Computed values

r2SCAN+rVV10 gives a-Si0.78La0.22O0.811N0.719 (remark: a learned potential made the glass) a κ_min (Cahill-Pohl, 300 K) of 1.1 W m-1 K-1, a Cahill-Pohl lower limit to the thermal conductivity at high T of 1.3 W m-1 K-1, a compressional wave velocity of 6.36 km/s and a transverse sound speed cT of 3.51 km/s.
hybrid DFT (HSE06) gives antimony incorporated on the niobium site (Sb_Nb) in a-Nb28.57O71.43 (at.%) (remark: this method failed its lab check; a learned potential made the glass) a standard deviation over sites of the 0/-1 transition level above the valence band edge of 0.22 eV, a standard deviation over sites of the -1/-2 transition level above the valence band edge of 0.43 eV and a standard deviation over sites of the 0/-2 transition level above the valence band edge of 0.28 eV.
r2SCAN+rVV10 predicts that a-(SnO2)0.864(Ga2O3)0.136 (remark: a learned potential made the glass; this method failed its lab check; its conductivities tend to be low) has a 600 K thermal conductivity by the Allen-Feldman (AF) method of 0.965 W m-1 K-1.
DFT (r2SCAN) predicts that amorphous Ni54Si34B12 (remark: a learned potential made the glass) has a density of 6.551 g/cm³, an average coordination number of 10.857, an average bond distance of 2.424 Å and a per-atom formation energy of -0.285 eV atom⁻¹.
r2SCAN+rVV10 predicts that a-Si60C40 (at.%, mass density 2.417 g cm⁻³) (remark: a learned potential made the glass) has an optical relative permittivity ε_opt of 11.7 and a static dielectric constant (electronic + ionic) of 17.5.
r2SCAN+rVV10 gives amorphous Al59Si33Sr8 oxide (remark: a learned potential made the glass) a mean Born effective charge (BEC) on aluminum atoms of 2.74 e, a mean Born effective charge (BEC) on oxygen atoms of -1.76 e, a mean Born effective charge (BEC) on silicon atoms of 3.12 e and a mean Born effective charge (BEC) on strontium atoms of 2.50 e.
DFT (r2SCAN) predicts that Ca70Zr20La10 metallic glass (at.%) (remark: a learned potential made the glass; the alloy has partly unmixed; some cells are partly ordered) has a harmonic cV at 100 K of 0.331 kJ/(kg K), a harmonic cV at 150 K of 0.373 kJ/(kg K), a harmonic cV at 200 K of 0.390 kJ/(kg K), a harmonic cV at 250 K of 0.399 kJ/(kg K), a harmonic cV at 300 K of 0.403 kJ/(kg K) and a harmonic cV at 400 K of 0.408 kJ/(kg K).
DFT (r2SCAN) predicts that W58Ta26Si16 metallic glass (remark: a learned potential made the glass) has a density of 16.074 g/cm³, an average coordination number of 12.55, an average bond distance of 2.870 Å and a per-atom formation energy of 0.128 eV atom⁻¹.